FeCo4Ni7 in P-1 (pair: Co Ni) was studied in a learned potential, where its cost of the cheapest exchange of two atoms by a learned potential, in cells that it relaxed and DFT didn't equals -0.03 eV and its height of the lowest other order in the smallest cells, or in any if it lies clearly below the crystal, by a learned potential, in cells that it relaxed and DFT didn't equals -1 meV per atom.
Within a learned potential, TiPt2Cu in I4/mmm (pair: Cu Ti) is found to have a cost of the cheapest exchange of two atoms by a learned potential, in cells that it relaxed and DFT didn't of 1.55 eV and a height of the lowest other order in the smallest cells, or in any if it lies clearly below the crystal, by a learned potential, in cells that it relaxed and DFT didn't of 40 meV per atom.
Within a learned potential, WPd3 in I4/mmm (pair: Pd W) is found to have a cost of the cheapest exchange of two atoms by a learned potential, in cells that it relaxed and DFT didn't of 0.01 eV and a height of the lowest other order in the smallest cells, or in any if it lies clearly below the crystal, by a learned potential, in cells that it relaxed and DFT didn't of -41 meV per atom.
Sc2ZrN3 in Immm (pair: Sc Zr) was studied in a learned potential, where its cost of the cheapest exchange of two atoms by a learned potential, in cells that it relaxed and DFT didn't equals 0.01 eV and its height of the lowest other order in the smallest cells, or in any if it lies clearly below the crystal, by a learned potential, in cells that it relaxed and DFT didn't equals -6 meV per atom.
Within a learned potential, Pd2ZrIn in Fm-3m (pair: In Zr) is found to have a cost of the cheapest exchange of two atoms by a learned potential, in cells that it relaxed and DFT didn't of 1.75 eV and a height of the lowest other order in the smallest cells, or in any if it lies clearly below the crystal, by a learned potential, in cells that it relaxed and DFT didn't of 72 meV per atom.
Within a learned potential, TiW7 in Im-3m (pair: Ti W) is found to have a cost of the cheapest exchange of two atoms by a learned potential, in cells that it relaxed and DFT didn't of -0.08 eV and a height of the lowest other order in the smallest cells, or in any if it lies clearly below the crystal, by a learned potential, in cells that it relaxed and DFT didn't of -9 meV per atom.
Within a learned potential, Ho2CuSi3 in Fmmm (pair: Cu Si) is found to have a cost of the cheapest exchange of two atoms by a learned potential, in cells that it relaxed and DFT didn't of 0.34 eV and a height of the lowest other order in the smallest cells, or in any if it lies clearly below the crystal, by a learned potential, in cells that it relaxed and DFT didn't of 4 meV per atom.
Within a learned potential, MnFe2Sn3 in Cmmm (pair: Fe Mn) is found to have a cost of the cheapest exchange of two atoms by a learned potential, in cells that it relaxed and DFT didn't of 0.09 eV and a height of the lowest other order in the smallest cells, or in any if it lies clearly below the crystal, by a learned potential, in cells that it relaxed and DFT didn't of -1 meV per atom.